Calculated properties

Formula	Symmetry	System	Method	Result	measured
Hf10V3Ge	P63/mmc	-	PBE	a-axis lattice constant 8.647 Å; cell parameter along the c axis 8.748 Å	-
orthorhombic NbRuO4	Cmmm, #65	-	PBEsol	a-axis lattice constant 6.494 Å; unit-cell edge length b 6.596 Å; cell parameter along the c axis 3.093 Å; ρ_calc 6.465 g/cc; mean nearest-neighbor separation 1.997 Å; min. Ru–1NN distance 1.991 Å	-
trigonal VHgAgF6	P-31c, #163	-	PBE+U	a-axis lattice constant 5.823 Å; cell parameter along the c axis 9.342 Å	-
hexagonal Cr2VSr3O9	P63/mmc, #194	-	PBE+U	a-axis lattice constant 5.539 Å; cell parameter along the c axis 13.65 Å	-
hexagonal CuO	P63/mmc, #194	-	PBE+D3(BJ)	a-axis lattice constant 3.205 Å; cell parameter along the c axis 17.00 Å; ρ_calc 5.242 g/cc; mean nearest-neighbor separation 1.851 Å; min. Cu–1NN distance 1.850 Å; maximum distance from Cu to its first-shell neighbors 1.851 Å	CuO (tenorite, C2/c): density = 6.509 g/cm³ (299 K, X-ray density)
monoclinic VCrS4	P2/m, #10	-4.5% biaxial strain in the (001) plane	PBE+D3(BJ)	a-axis lattice constant 5.201 Å; unit-cell edge length b 3.005 Å; cell parameter along the c axis 5.870 Å; ρ_calc 4.183 g/cc; mean nearest-neighbor separation 2.287 Å; min. V–1NN distance 2.298 Å	-
trigonal SnSi7	P3m1, #156	+1.2% uniaxial strain along [0001]	r²SCAN	a-axis lattice constant 3.916 Å; cell parameter along the c axis 13.20 Å; ρ_calc 2.988 g/cc; mean nearest-neighbor separation 2.400 Å; min. Si–1NN distance 2.367 Å; maximum distance from Si to its first-shell neighbors 2.620 Å	-
tetragonal NiCoPtSi6	I4mm, #107	at 6 GPa	PBEsol	a-axis lattice constant 3.767 Å; cell parameter along the c axis 16.81 Å; ρ_calc 6.699 g/cc; mean nearest-neighbor separation 2.306 Å; avg. NN distance at the Pt site (8 neighbors) 2.456 Å	-